With the study of adsorption in HSE06+D4 (starting from r²SCAN+rVV10's structures), we obtain for cubic perovskite CsCdBr3(211) an E_ads of CO (HSE06+D4) of -0.21 eV. Calculations on AlSb(110) (F-43m) with the study of adsorption in HSE06+D4 (starting from r²SCAN+rVV10's structures) yield an E_ads of CO (HSE06+D4) of -0.71 eV. Calculations on zinc blende ZnS(110) (F-43m) with the study of adsorption in HSE06+D4 (starting from r²SCAN's structures) yield an E_ads of CO (HSE06+D4) of -0.41 eV. Calculations on AgH7C5O2(100) (P21/c) with the study of adsorption in HSE06+D4 (starting from r²SCAN+rVV10's structures) yield an E_ads of CO (HSE06+D4) of -0.07 eV. With the study of adsorption in HSE06+D4 (starting from r²SCAN's structures), we obtain for HgGeS(102) (P21/m) an E_ads of CO (HSE06+D4) of -0.18 eV. Calculations on Bi3TaO7(011) (C2221) with the study of adsorption in HSE06+D4 (starting from r²SCAN's structures) yield an E_ads of CO (HSE06+D4) of -0.36 eV. Calculations on the (010) surface of ZnMoO4 (P2/c) with the study of adsorption in HSE06+D4 (starting from r²SCAN's structures) yield an E_ads of CO (HSE06+D4) of -0.35 eV. Calculations on MnPd5S(001) (P4/mmm) with the study of adsorption in HSE06+D4 (starting from r²SCAN+rVV10's structures) yield an E_ads of CO (HSE06+D4) of -1.70 eV.